{"compound": "CaGe2Rh", "space_group": "C2/m", "system": "neutral Ge-on-Rh antisite defect, 32-atom cell", "method": "PBEsol", "density of states within about 0.4 eV of the Fermi energy [states/eV per atom]": 0.407}
{"compound": "tin arsenide (SnAs)", "space_group": "R3m", "system": "2D form, 1 layer", "method": "HSEsol+SOC", "E_vac − E_VBM [eV]": 5.69}
{"compound": "Cu2GeSnY2", "space_group": "P3m1", "system": "(11-20) slab, 8.7 Å film", "method": "r²SCAN", "vacuum work function [eV]": 3.69}
{"compound": "Ca2MgPt2", "space_group": "Immm", "system": "(100) slab, 6.4 Å film", "method": "HSEsol", "vacuum work function [eV]": 3.56}
{"compound": "Nb6Sn6Sr", "space_group": "P6/mmm", "system": "neutral Sr-on-Sn antisite defect (site 3 of 3), 26-atom cell", "method": "optB88-vdW", "density of states within about 0.4 eV of the Fermi energy [states/eV per atom]": 0.607}
{"compound": "BaPtSr", "space_group": "P3m1", "system": "(11-20) slab, 11.0 Å film", "method": "r²SCAN+D3(BJ)", "density of states within about 0.2 eV of the Fermi energy [states/eV per atom]": 0.418}
{"compound": "OsTe2", "system": "(010) film, about 13 Å thick, with Se for the outermost Te", "method": "HSE06", "E_vac − E_VBM [eV]": 5.28}
{"compound": "ordered AlAs0.75Sb0.25", "space_group": "P3m1", "system": "neutral As-on-Sb antisite defect (site 2 of 2), 64-atom cell", "method": "GW (G0W0 from PBEsol)", "calculated largest energy gap near the Fermi level [eV]": 1.133, "calculated energy of the lowest unoccupied state relative to the highest occupied state [eV]": 1.133}
{"compound": "K2NiF4-type Ba2O4Zr", "system": "(100) slab, 10.4 Å film", "method": "rigid-ion Morse (force field)", "surface energy [J m-2]": 1.20}
{"compound": "Cd6SeTe5", "space_group": "P3m1", "system": "neutral Cd vacancy (site 2 of 6), 36-atom cell", "method": "LDA", "remark": "doubtful", "net spin magnetization integrated over the cell [μ_B]": 0.137, "max. atomic spin moment m_s [μ_B]": 0.015}
{"compound": "BaSiSnSrZn2", "space_group": "P3m1", "system": "(11-20) slab, 8.9 Å film", "method": "r²SCAN", "surface energy [J m-2]": 0.78}
{"compound": "CoZnZr2", "space_group": "P4/mmm", "system": "substitutional Ti impurity at the Zr site, 1 in 16", "method": "r²SCAN", "energy of substitution [eV]": 0.19}
{"compound": "HfO8Ti2V", "space_group": "Cm", "system": "substitutional N impurity at the O site (site 2 of 8), 1 in 32", "method": "HSE06", "remark": "doubtful: it includes the strain energy of another functional's geometry", "energy of substitution [eV]": 5.34}
{"compound": "AsGa3In4P6", "space_group": "R3m", "method": "PBEsol", "remark": "doubtful: it relaxed to a cell whose proportions differ from the given one's by over 8%", "calculated largest energy gap near the Fermi level [eV]": 0.228, "calculated energy of the lowest unoccupied state relative to the highest occupied state [eV]": 0.228}
{"compound": "dimagnesium carbide (Mg2C)", "space_group": "Fm-3m", "system": "(110) slab, 15.3 Å film", "method": "SCAN", "remark": "doubtful: it includes the strain energy of another functional's geometry", "surface energy [J m-2]": 1.52}
{"compound": "D88 Si3Zr5", "system": "substitutional Mn impurity at the Si site, 1 in 12", "method": "r²SCAN+rVV10", "density of states within about 0.4 eV of the Fermi energy [states/eV per atom]": 0.569, "near-E_F spin polarization [%]": 0.14, "net spin magnetization integrated over the cell [μ_B]": 3.58, "max. atomic spin moment m_s [μ_B]": 3.643}